Computed values

Crystal & Space group & Theory & Remark & Energy of mixing from SnSe2 and HfSe2 in the P-3m1 structure [meV/atom] \\
\hline
Hf3SnSe8 & P-3m1 & r2SCAN+rVV10 & doubtful: it includes the strain energy of another functional's geometry & 42.16 \\